Calculated properties

- amorphous Ga-Zn oxide (Ga:Zn = 1:2), O atom (bonded to 2 Ga and 2 Zn; 2.80 Å from the defect) at an O vacancy (charge +2; the missing O was bonded to 1 Ga and 3 Zn; nearest metals Zn at 2.1 Å, Ga at 2.3 Å, Zn at 2.5 Å, Zn at 2.7 Å and Zn at 2.9 Å): r²SCAN (remark: not checked against measurements; a learned potential made the glass; includes a lasting rearrangement of the glass; without the cell's charged background, about 0.2 eV higher per unit of positive charge; with the core hole its sign may differ) initial-state contribution to the O 1s binding energy shift from the average over O atoms in the defect-free film 0.08 eV, initial-state contribution to the O 1s binding energy shift, referenced to the same atom with no defect present 0.17 eV
- non-crystalline In-Ga oxide of metal composition In:Ga = 2:1, O atom (bonded to 4 In; 3.02 Å from the defect) at an O vacancy (charge 0; the missing O was bonded to 3 In and 1 Ga; nearest metals In at 2.0 Å, In at 2.1 Å, In at 2.1 Å, Ga at 2.3 Å and Ga at 4.0 Å): r²SCAN (remark: not checked against measurements; a learned potential made the glass; it may ionize in a larger cell; with the core hole its sign may differ) initial-state contribution to the O 1s binding energy shift from the average over O atoms in the defect-free film -0.20 eV, initial-state contribution to the O 1s binding energy shift, referenced to the same atom with no defect present 0.00 eV
- In-Ga-Zn oxide (amorphous, 3:1:1 metal atomic ratio), O atom (bonded to 2 In and 2 Zn; to 2 In and 1 Zn without the defect; 2.62 Å from the defect) at an O vacancy holding one H (charge -1; as H on metal; the missing O was bonded to 2 In and 2 Zn; nearest metals Zn at 1.7 Å, In at 1.9 Å, Zn at 2.2 Å, In at 2.4 Å and Zn at 3.3 Å): r²SCAN (remark: not checked against measurements; a learned potential made the glass; it may ionize in a larger cell; metals trap two of the electrons, and in HSE06 such forms are almost never as stable as charge +1; without the cell's charged background, about 0.2 eV higher per unit of positive charge; with the core hole its sign may differ) initial-state contribution to the O 1s binding energy shift from the average over O atoms in the defect-free film 0.08 eV, initial-state contribution to the O 1s binding energy shift, referenced to the same atom with no defect present 0.26 eV
- In-Ga-Zn oxide (amorphous, 2:1:2 metal atomic ratio), O atom (bonded to 2 In, 1 Ga and 1 Zn; 3.50 Å from the defect) at an O vacancy holding one H (charge -1; as H on metal; the missing O was bonded to 3 In and 1 Ga; nearest metals Ga at 1.8 Å, In at 2.2 Å, In at 2.4 Å, In at 2.5 Å and Ga at 3.4 Å): r²SCAN (remark: not checked against measurements; a learned potential made the glass; it may ionize in a larger cell; metals trap two of the electrons, and in HSE06 such forms are almost never as stable as charge +1; without the cell's charged background, about 0.2 eV higher per unit of positive charge; with the core hole its sign may differ) initial-state contribution to the O 1s binding energy shift from the average over O atoms in the defect-free film 0.44 eV, initial-state contribution to the O 1s binding energy shift, referenced to the same atom with no defect present 0.07 eV
- In-Ga-Zn oxide (amorphous, 2:1:3 metal atomic ratio), O atom (neighbours Zn at 1.90 Å (which has 4 O), Zn at 1.97 Å (4 O), Zn at 1.99 Å (4 O), In at 2.17 Å (5 O); 2.78 Å from the defect) at an O vacancy holding one H (charge -1; as H on metal; the missing O was bonded to 1 In, 1 Ga and 1 Zn; nearest metals Zn at 1.7 Å, Ga at 1.7 Å, In at 2.3 Å, In at 2.8 Å and Zn at 3.2 Å): r²SCAN (remark: not checked against measurements; a learned potential made the glass; it may ionize in a larger cell; metals trap two of the electrons, and in HSE06 such forms are almost never as stable as charge +1; without the cell's charged background, about 0.2 eV higher per unit of positive charge; with the core hole its sign may differ) initial-state contribution to the O 1s binding energy shift from the average over O atoms in the defect-free film -0.38 eV, initial-state contribution to the O 1s binding energy shift, referenced to the same atom with no defect present -0.44 eV
- In-Ga-Zn oxide (amorphous, 5:1:3 metal atomic ratio), O atom (bonded to 3 In and 1 Zn; to 2 In and 2 Zn without the defect; 2.19 Å from the defect) at an O vacancy (charge +2; the missing O was bonded to 2 In and 2 Zn; nearest metals In at 2.1 Å, Zn at 2.2 Å, In at 2.6 Å, Zn at 2.8 Å and In at 3.4 Å): r²SCAN (remark: not checked against measurements; a learned potential made the glass; without the cell's charged background, about 0.2 eV higher per unit of positive charge; with the core hole its sign may differ) initial-state contribution to the O 1s binding energy shift from the average over O atoms in the defect-free film 0.48 eV, initial-state contribution to the O 1s binding energy shift, referenced to the same atom with no defect present 0.23 eV
- amorphous Ga-Zn oxide (Ga:Zn = 5:1), O atom (bonded to 2 Ga and 1 Zn; 3.43 Å from the defect) at an O vacancy holding two H (charge +2; as one H on metal and a hydroxyl; the missing O was bonded to 2 Ga and 1 Zn; nearest metals Ga at 1.8 Å, Ga at 2.1 Å, Zn at 2.5 Å, Ga at 2.9 Å and Ga at 3.1 Å): r²SCAN (remark: not checked against measurements; a learned potential made the glass; without the cell's charged background, about 0.2 eV higher per unit of positive charge; with the core hole its sign may differ) initial-state contribution to the O 1s binding energy shift from the average over O atoms in the defect-free film 0.01 eV, initial-state contribution to the O 1s binding energy shift, referenced to the same atom with no defect present 0.10 eV
- non-crystalline Ga-Zn oxide of metal composition Ga:Zn = 2:1, O atom (bonded to 2 Ga and 1 Zn; 2.60 Å from the defect) at an O vacancy holding two H (charge 0; as two H on metals; the missing O was bonded to 2 Ga and 1 Zn; nearest metals Ga at 1.7 Å, Zn at 1.8 Å, Ga at 2.1 Å, Ga at 3.0 Å and Ga at 3.3 Å): r²SCAN (remark: not checked against measurements; a learned potential made the glass; with the core hole its sign may differ) initial-state contribution to the O 1s binding energy shift from the average over O atoms in the defect-free film 0.33 eV, initial-state contribution to the O 1s binding energy shift, referenced to the same atom with no defect present -0.25 eV
- amorphous phase of InGaZnO4 (270 K/ps quench), O atom (bonded to 3 In and 1 Ga; 2.65 Å from the defect) at an O vacancy with one H 3.0 Å away (charge -1; as H on metal; the missing O was bonded to 1 In, 1 Ga and 1 Zn; the metals nearest to the vacant site are Zn at 1.6 Å, In at 2.0 Å, Ga at 2.5 Å, Zn at 3.1 Å and Zn at 3.5 Å): r²SCAN (remark: not checked against measurements; a learned potential made the glass; it may ionize in a larger cell; metals trap two of the electrons, and in HSE06 such forms are almost never as stable as charge +1; includes a lasting rearrangement of the glass; without the cell's charged background, about 0.2 eV higher per unit of positive charge; with the core hole its sign may differ) initial-state contribution to the O 1s binding energy shift from the average over O atoms in the defect-free film 0.54 eV, initial-state contribution to the O 1s binding energy shift, referenced to the same atom with no defect present 0.22 eV
- non-crystalline In-Ga oxide of metal composition In:Ga = 1:5, O atom (bonded to 3 Ga; 2.90 Å from the defect) at an O vacancy (charge 0; the missing O was bonded to 4 Ga; nearest metals Ga at 1.9 Å, Ga at 1.9 Å, Ga at 2.4 Å, Ga at 2.8 Å and Ga at 3.1 Å): r²SCAN (remark: not checked against measurements; a learned potential made the glass; includes a lasting rearrangement of the glass; with the core hole its sign may differ) initial-state contribution to the O 1s binding energy shift from the average over O atoms in the defect-free film 0.28 eV, initial-state contribution to the O 1s binding energy shift, referenced to the same atom with no defect present -0.24 eV
- amorphous In-Ga-Zn oxide (In:Ga:Zn = 3:2:1), O atom (bonded to 2 In, 1 Ga and 1 Zn; to 1 In, 1 Ga and 1 Zn without the defect; 2.71 Å from the defect) at an O vacancy (charge +2; the missing O was bonded to 1 In and 2 Ga; nearest metals Ga at 1.7 Å, In at 2.3 Å, Ga at 2.9 Å, Ga at 3.0 Å and In at 3.5 Å): r²SCAN (remark: not checked against measurements; a learned potential made the glass; without the cell's charged background, about 0.2 eV higher per unit of positive charge; with the core hole its sign may differ) initial-state contribution to the O 1s binding energy shift from the average over O atoms in the defect-free film 0.19 eV, initial-state contribution to the O 1s binding energy shift, referenced to the same atom with no defect present 0.39 eV
- amorphous Ga2O3, O atom (bonded to 3 Ga; 3.08 Å from the defect) at an O vacancy (charge +2; the missing O was bonded to 3 Ga; nearest metals Ga at 1.7 Å, Ga at 2.0 Å, Ga at 2.8 Å, Ga at 3.3 Å and Ga at 3.3 Å): r²SCAN (remark: not checked against measurements; a learned potential made the glass; includes a lasting rearrangement of the glass; without the cell's charged background, about 0.2 eV higher per unit of positive charge; with the core hole its sign may differ) initial-state contribution to the O 1s binding energy shift from the average over O atoms in the defect-free film -0.21 eV, initial-state contribution to the O 1s binding energy shift, referenced to the same atom with no defect present -0.01 eV
- non-crystalline In-Zn oxide of metal composition In:Zn = 2:1, O atom (bonded to 2 In and 2 Zn; 2.90 Å from the defect) at an O vacancy holding two H (charge 0; as two H on metals; the missing O was bonded to 2 In and 2 Zn; nearest metals Zn at 2.1 Å, In at 2.3 Å, In at 2.5 Å, In at 3.0 Å and Zn at 3.3 Å): r²SCAN (remark: not checked against measurements; a learned potential made the glass; includes a lasting rearrangement of the glass; with the core hole its sign may differ) initial-state contribution to the O 1s binding energy shift from the average over O atoms in the defect-free film -0.08 eV, initial-state contribution to the O 1s binding energy shift, referenced to the same atom with no defect present 0.00 eV
- non-crystalline In-Zn oxide of metal composition In:Zn = 1:1, O atom (bonded to 3 In and 1 Zn; 3.00 Å from the defect) at an O vacancy with one H 3.4 Å away (charge -1; as H on metal; the missing O was bonded to 3 In and 1 Zn; the metals nearest to the vacant site are Zn at 1.6 Å, In at 1.9 Å, In at 1.9 Å, In at 2.8 Å and In at 3.4 Å): r²SCAN (remark: not checked against measurements; a learned potential made the glass; it may ionize in a larger cell; metals trap two of the electrons, and in HSE06 such forms are almost never as stable as charge +1; without the cell's charged background, about 0.2 eV higher per unit of positive charge; with the core hole its sign may differ) initial-state contribution to the O 1s binding energy shift from the average over O atoms in the defect-free film 0.39 eV, initial-state contribution to the O 1s binding energy shift, referenced to the same atom with no defect present 0.14 eV
- In-Ga-Zn oxide (amorphous, 2:3:1 metal atomic ratio), O atom (bonded to 2 In and 1 Zn; 2.64 Å from the defect) at interstitial H (charge -1; as H on metal; nearest metals In at 1.8 Å, In at 2.1 Å, Ga at 2.7 Å, Ga at 2.8 Å and In at 3.2 Å): r²SCAN (remark: not checked against measurements; a learned potential made the glass; the structure isn't a minimum in HSE06; usually not the lowest form at this charge; includes a lasting rearrangement of the glass; without the cell's charged background, about 0.2 eV higher per unit of positive charge; with the core hole its sign may differ) initial-state contribution to the O 1s binding energy shift from the average over O atoms in the defect-free film -0.35 eV, initial-state contribution to the O 1s binding energy shift, referenced to the same atom with no defect present -0.23 eV